Task: estimate the r2SCAN result for Hg2SiSeS3 in P1.
Answer: nearest-neighbor distance averaged over Se atoms 2.302 Å

Q: What does HSE06 give for ordered SrLuCuSe1.5S1.5 in Cm, #8?
A: The nearest-neighbor distance averaged over Se atoms is 2.462 Å and the nearest-neighbor distance averaged over S atoms is 2.345 Å.

Task: estimate the r2SCAN result for Na3TaSe2S2 in Fmm2.
Answer: nearest-neighbor distance averaged over Se atoms 2.402 Å

Q: What does r2SCAN give for TaNaCs2Te2Se2 in C2, #5?
A: The nearest-neighbor distance averaged over Se atoms is 2.390 Å and the nearest-neighbor distance averaged over Te atoms is 2.641 Å.

Task: estimate the rVV10 result for Sb3GaSe4Te2 in Cm, #8.
Answer: nearest-neighbor distance averaged over Se atoms 2.612 Å

Task: estimate the HSE06 result for Cu2GaBTe2Se2 in C2.
Answer: nearest-neighbor distance averaged over Se atoms 2.092 Å and nearest-neighbor distance averaged over Te atoms 2.274 Å

Q: What does r2SCAN give for ordered CsGeTe0.5Se0.5S2 in P1, #1?
A: The nearest-neighbor distance averaged over Se atoms is 2.410 Å.

Q: What does PBEsol give for Sn3As2Se3S3 in P1, #1?
A: The nearest-neighbor distance averaged over Se atoms is 2.458 Å.

Task: estimate the r2SCAN result for LaSeS in Cm, #8.
Answer: nearest-neighbor distance averaged over Se atoms 2.589 Å and nearest-neighbor distance averaged over S atoms 2.544 Å

Task: estimate the r2SCAN+D3(BJ) result for ordered HfTe0.5Se2.5 in Pm, #6.
Answer: nearest-neighbor distance averaged over Se atoms 2.543 Å and nearest-neighbor distance averaged over Te atoms 2.584 Å

Task: estimate the r2SCAN result for ordered MgSe0.5S1.5 in Pm, #6.
Answer: nearest-neighbor distance averaged over Se atoms 2.224 Å and nearest-neighbor distance averaged over S atoms 2.143 Å

Q: What does r2SCAN give for ordered NaHgTe0.75Se0.25 in Cm, #8?
A: The nearest-neighbor distance averaged over Se atoms is 2.521 Å and the nearest-neighbor distance averaged over Te atoms is 2.692 Å.

Task: estimate the r2SCAN+D3(BJ) result for ordered InGaTe1.5Se1.5 in Cm, #8.
Answer: nearest-neighbor distance averaged over Se atoms 2.473 Å and nearest-neighbor distance averaged over Te atoms 2.595 Å

Q: What does r2SCAN+D3(BJ) give for ordered YInSe0.5S2.5 in Cm, #8?
A: The nearest-neighbor distance averaged over Se atoms is 2.760 Å and the nearest-neighbor distance averaged over S atoms is 2.502 Å.

Q: What does HSE06 give for ordered LaAlSe0.5S1.5 in Pm, #6?
A: The nearest-neighbor distance averaged over Se atoms is 2.415 Å and the nearest-neighbor distance averaged over S atoms is 2.529 Å.

Q: What does rVV10 give for Sb3GaSe3STe2 in Cm, #8?
A: The nearest-neighbor distance averaged over Se atoms is 2.538 Å and the nearest-neighbor distance averaged over S atoms is 2.602 Å.

Task: estimate the r2SCAN result for ordered MgSe1.5S0.5 in Pm, #6.
Answer: nearest-neighbor distance averaged over Se atoms 2.327 Å and nearest-neighbor distance averaged over S atoms 2.256 Å